Within HSE06-D3(BJ)//r2SCAN+rVV10, the reaction Sc(OCH3)* + F* + Si(CH3)3(OCH3)(g) → Sc(OCH3)2* + SiF(CH3)3(g) at a top Sc atom (originally bonded to 6 F) on six-coordinated surface site of ScF3(100) (A = 1.62 nm² per surface cell) (remark: not checked against measurements) is found to have a ΔE_rxn for the ligand-uptake step of -0.04 eV.
Within ωB97M-V//r2SCAN+rVV10, the reaction AlCl3(CO)* + CO(g) → AlCl3(CO)2* at a top Al atom (originally bonded to 3 O) on Al2O3(0001) (α phase, bare surface) (A = 1.37 nm² per surface cell) (remark: not checked against measurements; a state may be metastable; the last uptake includes an O atom's return to its site) is found to have a ΔE_rxn for the ligand-uptake step of -0.17 eV.